Q: What does HSE06 on r²SCAN geometries give for the recoil ejection of SiF from the surface of Si(111) with singly terminated top-layer atoms (7.8 per nm² carrying F instead of Cl, any others keeping Cl) (surface-normal impulse toward the vacuum on all of SiF, linked to the slab by 3 Si–Si bonds, its Si located 1.61 Å below the uppermost atom, 1.15 nm² cell at 0 K) (remark: the same calculation in r2SCAN missed its lab check on differences between elements' cohesive energies)?
A: The E_removal (neutral SiF to infinite separation, unrelaxed) is 6.21 eV.